First-principles data

NaIn2F7 [Cmmm]; r2SCAN shifted to the HSE06 gap; energy at which direct absorption first reaches 1 per micrometre 6.54 eV; calculated absorption threshold measured from the band-gap energy 0.50 eV; energy at which direct absorption first reaches 10 per micrometre 7.49 eV; direct absorption coefficient at 589 nm 0.00 per μm; ideal solar cell efficiency for a 0.5 μm thick absorber with direct absorption only 0.0 %
lanthanum magnesium phosphide (LaMg<sub>3</sub>P<sub>3</sub>) [R-3, #148]; r2SCAN shifted to the HSE06 gap; calculated absorption threshold measured from the band-gap energy 0.50 eV; energy at which direct absorption first reaches 10 per micrometre 2.52 eV; direct absorption coefficient at 589 nm 0.00 per μm; ideal solar cell efficiency for a 0.5 μm thick absorber with direct absorption only 12.2 %
C18H14N2 [P21]; r2SCAN+rVV10 shifted to the HSE06 gap; refractive index at 589 nm in a direction 6° from the a axis 1.69; refractive index along the b axis at 589 nm 1.98; index of refraction at 589 nm almost perpendicular to the ab-plane 2.55
Sr2MgPtO6 [Fm-3m]; r2SCAN meta-GGA; formation energy from the elements -2.1 eV per atom
RbVI3 [P63cm]; r2SCAN+U+rVV10 shifted to the HSE06 gap; index of refraction at 589 nm for light polarized perpendicular to the c-axis 2.01; refractive index along the c axis at 589 nm 2.05
intermetallic SrAu<sub>2</sub>ZnAl [I-4m2, #119]; r2SCAN meta-GGA; width of the hyperbolic frequency range 0.00 eV; absorptive part ε<sub>2</sub> of the interband dielectric function averaged from 800 to 2500 nm 31
intermetallic Ag<sub>4</sub>Zn<sub>2</sub>Al<sub>5</sub> [C2/m, #12]; r2SCAN meta-GGA; volume per atom 16 Å^3/atom
barium gallium oxide (Ba<sub>3</sub>GaO) [Pm-3m, #221]; r2SCAN+rVV10; formation energy from the elements -1.3 eV per atom
C<sub>16</sub>H<sub>13</sub>ClO<sub>2</sub>S [P-1, #2]; r2SCAN+rVV10; electron effective mass m* 8.50 mₑ
GdLuCu<sub>2</sub>O<sub>2</sub>Te<sub>2</sub> [P4mm, #99]; r2SCAN meta-GGA; distance between the nearest lutetium and oxygen atoms 2.22 Å; distance between the nearest gadolinium and oxygen atoms 2.29 Å; distance between the nearest copper and tellurium atoms 2.65 Å
manganese iron arsenide (MnFeAs<sub>4</sub>) [P2/m, #10]; r2SCAN meta-GGA; magnetic moment per atom 0.0 Bohr magnetons per atom
hafnium ruthenium antimonide (Hf<sub>3</sub>Ru<sub>4</sub>Sb) [R-3m, #166]; r2SCAN meta-GGA; hafnium 5d density of states at the Fermi energy per eV per hafnium atom 0.23; ruthenium 4d density of states at the Fermi energy per eV per ruthenium atom 0.62; antimony 5s density of states at the Fermi energy per eV per antimony atom 0.020; antimony 5p density of states at the Fermi energy per eV per antimony atom 0.34
TiRhPdAl [I-4m2]; r2SCAN meta-GGA; L* 76; CIELAB a* (+ red, − green) 1; b* coordinate in CIELAB colour space 1; C* value in CIELAB color space 2
half-Heusler ScNiBi; r2SCAN meta-GGA; shear modulus 61.1 GPa; Young's modulus of elasticity 152 GPa; Poisson ratio 0.24; mass per unit volume 8.67 g/cm3; bulk modulus B 99.4 GPa; universal anisotropy factor A<sub>U</sub> 0.03
intermetallic Sc<sub>2</sub>FeGa<sub>8</sub> [P4/mmm, #123]; r2SCAN meta-GGA; shear modulus 53.9 GPa; Young's modulus of elasticity 134 GPa; Poisson ratio 0.25; mass per unit volume 6.48 g/cm3; bulk modulus B 88.9 GPa; universal anisotropy factor A<sub>U</sub> 0.11
lanthanum molybdenum nitride (LaMoN<sub>3</sub>) [P2<sub>1</sub>/m, #11]; r2SCAN meta-GGA; calculated band-gap energy 1.6 eV